Task: estimate the HSE06 on r²SCAN geometries result for the Si PKA in Si₂N₂O (sinoite structure (c < b < a), 3 N and 1 O neighbours, 200-atom cell, 0 K, knock-on about 3° from the line of one bond, heading away from that neighbour, 68° from a bonded-neighbour direction, polar angle 81° from c, line of flight 1.6 Å from the N atom 0.7 Å ahead, one 42.8 eV recoil event) (remark: not checked against measurements).
Answer: stored defect energy after relaxation 21.08 eV

Q: What does r²SCAN molecular dynamics give for the In PKA in ordered In₀.₅Ga₀.₅As (CuAu-ordered ZB, knock-on atom with 4 As neighbours, 144-atom box at 0 K, near-[1̄1̄1̄] recoil (≈3° off), 67° off the nearest bond, undeflected path passing 2.1 Å from the As atom 4.3 Å ahead) (remark: not checked against measurements)?
A: The stored energy of the relaxed damage for a recoil energy of 9.09 eV is 4.80 eV and the stored energy of the relaxed damage for a recoil energy of 9.95 eV is 4.80 eV.

Q: What does r2SCAN give for the P PKA in InP (space group #216) (PKA coordinated by 4 In, 144-atom supercell, 0 K, recoil direction [0.17 -1 0.01], 48° from the direction to a bonded neighbor, impact parameter 1.7 Å with the In atom 4.6 Å ahead, single trajectory, PKA energy 15.7 eV) (remark: not checked against measurements)?
A: The stored defect energy after relaxation is 4.98 eV.

Task: estimate the HSE06 on r²SCAN geometries result for a recoiling N atom in GaN (space group P63mc) (wurtzite structure, bonded to 4 Ga, 192-atom cell at 0 K, kicked along [-0.37 1 -0.63 0.32], 20° from pointing at a bonded neighbour, on a line that passes 0.7 Å from the Ga atom 1.8 Å ahead, one trajectory after a recoil of 29.7 eV) (remark: not checked against measurements).
Answer: stored defect energy after relaxation 7.43 eV